DFT results

beta-Ga₂O₃ in C2/m, phosphorus-on-oxygen substitution, Wyckoff position 4i, 3-fold coordinated by Ga, average bond length 1.87 Å by HSE06 -> dNN(P–O) at q = +7 1.54 Å, phosphorus displacement from the lattice site in the +7 charge state 2.57 Å, phosphorus displacement from the lattice site in the +5 charge state 1.67 Å
orthorhombic MgZnO₂ in Pmc2₁, phosphorus-on-zinc substitution, ordered alloy by r²SCAN -> dNN(P–O) at q = +3 1.55 Å, phosphorus displacement from the lattice site in the +3 charge state 0.05 Å, dNN(P–O) at q = +1 1.64 Å, phosphorus displacement from the lattice site in the +1 charge state 0.09 Å